{"compound": "NpS", "space_group": "Fm-3m", "system": "(001) surface, 5.4 Å film", "method": "MVS", "work function [eV]": 2.46}
{"compound": "tetragonal PtPd3Ni4", "space_group": "I4/mmm", "system": "(100) surface plane, 7.5 Å film", "method": "r2SCAN+rVV10", "work function [eV]": 4.93}
{"compound": "BaPdSi", "space_group": "P213", "system": "(001) surface, 10.0 Å film", "method": "DFT-PBEsol", "work function [eV]": 3.05}
{"compound": "cubic Ti6CSb2", "space_group": "Fm-3m", "system": "(101) surface plane, 19.1 Å film", "method": "DFT-r2SCAN", "work function [eV]": 4.02}
{"compound": "tetragonal BaPt4Si4", "space_group": "I4/m", "system": "(100) surface plane, 8.4 Å film", "method": "DFT-PBEsol", "work function [eV]": 4.28}
{"compound": "WPt2Ni", "space_group": "I4/mmm", "system": "(100) surface, 5.7 Å film", "method": "DFT-HSE06", "work function [eV]": 5.36}
{"compound": "hexagonal Ca3Mg4", "space_group": "P63/m", "system": "(0001) surface plane, 5.4 Å film", "method": "DFT-HSE06", "work function [eV]": 3.09}
{"compound": "tetragonal Nb2In5", "space_group": "P4/mbm", "system": "(100) surface plane, 15.0 Å film", "method": "DFT-PBEsol", "work function [eV]": 4.21}
{"compound": "SbSe2", "system": "Sn substituting for Sb in a sheet, 1 in 12", "method": "DFT-PBEsol", "work function [eV]": 5.31}
{"compound": "NbMo2SSe5", "system": "neutral selenium vacancy (V_Se) (site 1 of 5) in a sheet, 27-atom cell", "method": "DFT-r2SCAN", "remark": "doubtful", "work function [eV]": 5.48}
{"compound": "Ba3Au2Ge4", "system": "(001) film, about 9 Å thick (on the ordered crystal's own axes), with Ca for the outermost Ba", "method": "DFT-r2SCAN", "work function [eV]": 3.92}
{"compound": "trigonal HfNbWC3", "space_group": "P3m1", "system": "(11-20) surface plane, 7.9 Å film", "method": "DFT-r2SCAN", "work function [eV]": 3.74}
{"compound": "monoclinic Y3Sc2", "space_group": "C2/c", "system": "(001) surface plane, 8.3 Å film", "method": "DFT-PBEsol", "work function [eV]": 3.18}
{"compound": "YbCuAs2", "space_group": "P4/nmm", "system": "(100) surface, 3.9 Å film", "method": "DFT-HSE06", "work function [eV]": 4.76}
{"compound": "LaPtPdIn", "space_group": "P63mc", "system": "(10-10) surface, 8.0 Å film", "method": "r2SCAN+SOC", "work function [eV]": 3.44}
{"compound": "orthorhombic V11Mo", "space_group": "Immm", "system": "(001) surface plane, 19.0 Å film", "method": "DFT-PBEsol", "work function [eV]": 4.87}
{"compound": "orthorhombic VRh", "space_group": "Cmmm", "system": "(100) surface plane, 17.3 Å film", "method": "r2SCAN+SOC", "work function [eV]": 4.59}
{"compound": "cubic PdAgZn2", "space_group": "Fm-3m", "system": "(110) surface plane, 4.3 Å film", "method": "HISS", "work function [eV]": 4.17}
{"compound": "Ti4Al3", "system": "(0001) film, about 11 Å thick, with Ga for the outermost Al", "method": "DFT-PBEsol", "work function [eV]": 4.33}
{"compound": "Sc2ZrCo3", "space_group": "P4/mmm", "system": "(110) surface, 8.8 Å film", "method": "DFT-HSE06", "work function [eV]": 4.16}
{"compound": "orthorhombic TaMo", "space_group": "Pmmm", "system": "(110) surface plane, 11.7 Å film", "method": "r2SCAN+SOC", "work function [eV]": 4.02}
{"compound": "monoclinic Zr2TiTe6", "space_group": "C2/m", "system": "ultrathin sheet, 2 layers", "method": "r2SCAN+D3(BJ)", "work function [eV]": 4.99}
{"compound": "tetragonal GdRuSi", "space_group": "P4/nmm", "system": "(100) surface plane, 4.2 Å film", "method": "DFT-r2SCAN", "work function [eV]": 3.54}
{"compound": "tetragonal Ti2Al3", "space_group": "P4/m", "system": "(110) surface plane, 17.7 Å film", "method": "HSEsol", "work function [eV]": 3.75}